Simulation summary

According to PBEsol, the (110) L21 InCu₂Er surface (6.9 Å thick film) has a work function of 3.51 eV.
According to HSE06, the (001) Ni₄YAs₂ surface (P4₂/mnm, tetragonal) (9.3 Å thick film) has a work function of 4.29 eV.
At the optB88-vdW level, the (0001) surface of Ca3Sn (P63/mmc) (11.1 Å film) shows a work function of 3.12 eV.
At the r2SCAN level, the (100) Al₂La₈Ge surface (C2/m, monoclinic) (8.8 Å thick film) shows a work function of 2.68 eV.
At the PBEsol level, the (10-11) Ag₂Ti surface (P6/mmm, hexagonal) (4.5 Å thick film) shows a work function of 4.30 eV.
According to PBEsol, a (10-10) thin film of Zn₂Cu₇ (about 12 Å thick, with gold in place of the outermost copper) has a work function of 4.95 eV.
At the PBEsol level, the (100) Ti₂Se surface (C2/m, monoclinic) (6.9 Å thick film) shows a work function of 4.13 eV.
At the HSEsol level, the (110) surface of AgZn4 (C2/m) (10.5 Å film) shows a work function of 4.32 eV.
At the PBEsol level, the (100) surface of In3Ga2Sb5 (I-4m2) (6.7 Å film) (remark: doubtful) shows a work function of 4.53 eV.
At the SOGGA level, the (100) BiSO surface (I4/mmm, tetragonal) (5.9 Å thick film) shows a work function of 4.02 eV.
At the PBEsol level, a (100) film of SrScHfPt2 (about 9 Å thick, with Ni for the outermost Pt) shows a work function of 3.16 eV.
According to PBEsol, a (10-10) film of CaSn2 (about 12 Å thick, with Ge for the outermost Sn) (remark: doubtful) has a work function of 4.27 eV.
According to r2SCAN, a (100) film of AgCu4Al2 (about 8 Å thick (on the ordered crystal's own axes), with Ni for the outermost Ag) has a work function of 4.24 eV.
At the BEEF-vdW level, the (11-20) NiRuWSi₃ surface (R3m, rhombohedral) (5.8 Å thick film) shows a work function of 4.86 eV.
At the WC level, the (11-20) surface of Hf4GaSnN2 (P-6m2) (8.0 Å film) shows a work function of 3.11 eV.
According to optPBE-vdW, the (100) CoCeGe₃ surface (I4mm, tetragonal) (10.6 Å thick film) has a work function of 4.16 eV.
At the r2SCAN+D3(BJ)-ATM level, the (110) surface of Y3Cu2Al (P4/mmm) (4.9 Å film) shows a work function of 3.20 eV.
At the HSE06 level, the (010) surface of Pd2Ni (Immm) (9.2 Å film) shows a work function of 4.67 eV.
At the SCAN+rVV10 level, the (10-10) IrRu₅ surface (P-62m, hexagonal) (8.1 Å thick film) shows a work function of 4.51 eV.
According to HSE06, the (100) Cu₂La₂O₅ surface (Pbam, orthorhombic) (8.1 Å thick film) has a work function of 3.56 eV.
At the LDA level, the (110) surface of PtPd8As2 (C2/m) (7.7 Å film) shows a work function of 4.86 eV.
At the PBEsol level, the (11-20) Ni₂PdCo surface (P-6m2, hexagonal) (5.1 Å thick film) shows a work function of 4.66 eV.
At the AM05 level, the (101) InCu₂Lu₂ surface (P4/mbm, tetragonal) (9.8 Å thick film) shows a work function of 2.85 eV.
At the HSE12s level, the (110) surface of Sc5Co4Sn (P4/mmm) (8.7 Å film) (remark: doubtful) shows a work function of 3.83 eV.
According to r2SCAN, the (100) PdHf₂Si₂ surface (Immm, orthorhombic) (5.7 Å thick film) has a work function of 4.08 eV.
According to rev-vdW-DF2, the (110) SnOsNbLi surface (F-43m, cubic) (11.1 Å thick film) has a work function of 4.13 eV.
According to LDA, the (10-10) Sn₃Sb₂Se₆ surface (P-31m, trigonal) (12.1 Å thick film) (remark: doubtful: the cell's symmetry or starting geometry may have kept it from a lower structure) has a work function of 4.58 eV.
According to HSE06, the (10-10) AlTaTi surface (P6₃/mmc, hexagonal) (3.9 Å thick film) has a work function of 3.88 eV.
According to LDA, the (001) RhZrMg surface (Pnma, orthorhombic) (16.3 Å thick film) has a work function of 3.78 eV.
According to rev-vdW-DF2, a 2D sheet of LaBr₂ (lanthanum dibromide) (R3m, rhombohedral) (thickness of 2 layers) has a work function of 4.25 eV.
At the WC level, the (110) Zr₅Sc₄ surface (I4/mmm, tetragonal) (13.5 Å thick film) shows a work function of 3.31 eV.
At the optB88-vdW level, the (100) Ga₂Rh₂Sr surface (P4/nmm, tetragonal) (4.3 Å thick film) shows a work function of 3.32 eV.